Calculated properties

compound & system & method & principal ¹⁴N hyperfine value (smallest in size) [MHz] & principal ¹⁴N hyperfine value (middle in size) [MHz] & principal ¹⁴N hyperfine value (largest in size) [MHz] & core-polarization part of the isotropic ¹⁴N hyperfine coupling [MHz] \\
\hline
AlN & pair made of a Ca dopant on an Al site and a Ti dopant on an Al site, charge -1, spin 1/2, about Cs symmetry, nucleus: N with 3 Al at 1.86 to 1.87 Å and 1 Ti at 2.05 Å, 2.05 Å from the atom with the most spin & HSE & -0.40 & -4.10 & -4.34 & -0.36 \\